{"formula": "amorphous SiO2", "case": "one Xe atom, at one cell's lowest site, centred 3.23 Å from the nearest atom of the undisturbed glass, closest contact Xe to O 3.31 Å, at rest", "xc": "r²SCAN+rVV10", "remark": "a learned potential made the glass", "atoms-in-molecules (AIM) charge on xenon [e]": 0.04, "displacement of the most displaced atom of the amorphous host [Å]": 0.08, "energy cost of deforming the glass [eV]": 0.02}
{"formula": "3-hexyne adsorbed on bare TiN(100)", "case": "molecularly adsorbed at 0.86 per nm²", "xc": "r²SCAN+rVV10", "remark": "this method missed its lab check; a bond of the surface opens", "E_ads (negative for stable adsorption) [eV]": -1.06}
{"formula": "amorphous In-Ga-O with In:Ga = 2:1", "case": "O atom (bonded to 2 In and 2 Ga; 2.71 Å from the defect) at an O vacancy (charge 0; the missing O was bonded to 1 In and 2 Ga; nearest metals Ga at 2.0 Å, In at 2.1 Å, Ga at 2.3 Å, In at 2.4 Å and In at 3.2 Å)", "xc": "r²SCAN", "remark": "not checked against measurements; a learned potential made the glass; with the core hole its sign may differ", "O 1s XPS binding energy shift (initial-state approximation) referenced to the mean of all O sites in the defect-free film [eV]": 0.26, "initial-state O 1s core-level binding energy shift relative to the same atom in the defect-free structure [eV]": 0.09}
{"formula": "O vacancy occupied by two H in amorphous Ga-Zn oxide with Ga:Zn = 2:1", "xc": "HISS", "remark": "a learned potential made the glass; not checked against measurements", "standard deviation over vacancy sites of the energy change per H on trapping H from H2 gas, charge 0 for the empty and 0 for the filled vacancy, Fermi level at the conduction band minimum (CBM) [eV]": 0.21, "standard deviation over vacancy sites of the energy change per H on trapping H from H2 gas, charge +2 for the empty and 0 for the filled vacancy, Fermi level at the conduction band minimum (CBM) [eV]": 0.26}